Simulation summary

Crystal	lab value	Functional	Orientationally averaged electronic relative permittivity ε$_r$,∞	Orientationally averaged refractive index in the long-wavelength limit	Linear birefringence (e-ray index minus o-ray index)
sphalerite (zinc sulfide)	electronic permittivity 5.07 (zincblende), refractive index 2.368 (β, cubic, single crystal, at 589 nm); ZnS (wurtzite, P63mc): size of the birefringence 0.004 (single crystal, at 1400 nm)	DFT-PBE	5.926	2.434	0.000